Computed values

Task: estimate the SCAN result for germanium replacing aluminum (GeAl) (12-fold site) in Al3C (R-3m) (on 1 of 21 sublattice sites) (remark: doubtful: it includes the strain energy of another functional's geometry).
Answer: ΔE_sub -0.08 eV